With PBEsol+SOC, we obtain for Zr4CoPd (P4/mmm) a theoretical energy band gap of 0.00 eV. With LDA, we obtain for Ga3AlPAs3 (Pmm2) (+1% biaxial strain in the (001) plane) a V/N of 22.0 Å3/atom. With LDA, we obtain for CdMgSn (P4/nmm) (remark: doubtful: it includes the strain energy of another functional's geometry) an enthalpy of formation of -0.04 eV/atom. Calculations on ZrZn2Ge (P4/mmm) with HSE06 yield a Debye temperature from elastic wave velocities of 382.0 K.